Computed values

- Ti₃N (101̄0) in R3̄c, thickness t = 4.4 Å: HSE computed E_gap 0.00 eV
- CaFe₃O₄ in Pm3̄m: rSCAN (remark: doubtful: the run may have ended in a false, metastable or unconverged electronic or spin state) computed E_gap 0.00 eV
- Hf₂TaSi₂ in P4/mbm: rMS-RPBEl computed E_gap 0.00 eV
- HfTa₂Nb₂ (101̄0) in R3̄m, thickness t = 10.9 Å: BEEF-vdW computed E_gap 0.00 eV
- Li3Ca2Sc3 in Amm2: r²SCAN computed E_gap 0.00 eV
- MgZn₅STe₅ in Pm: B1WC computed E_gap 1.89 eV
- Sc2SnSe in R-3m: r2SCAN-L computed E_gap 0.00 eV
- ordered Hf₀.₅Zr₁.₅N in Amm2: HSEsol computed E_gap 0.00 eV
- SrCaHgAs₂ (110) in Cmc2₁, thickness t = 12.7 Å: r²SCAN computed E_gap 0.86 eV
- Mn₂Hg₅ (100) in P4/mbm, thickness t = 9.7 Å: HSEsol computed E_gap 0.00 eV
- Pd₄Te (110) in P4̄2₁c, thickness t = 11.4 Å: r²SCAN computed E_gap 0.00 eV
- CaMg₂PAs in P3m1: r2SCANh computed E_gap 2.21 eV
- SrIr2CuGa4 in R-3m: r2SCAN+SOC computed E_gap 0.00 eV
- Li3Ca3Zn5Sn in Imm2: HSE computed E_gap 0.00 eV
- HfTiPt₂Se₈ in C2, 2D form, 1 monolayer: HISS computed E_gap 1.62 eV
- MgPtPdAl in F4̄3m: mBEEF computed E_gap 0.00 eV